| compound | symmetry | functional | mean electron mass [electron masses] |
|---|---|---|---|
| ErMoB4 | Pbam | DFT-r2SCAN | 0.54 |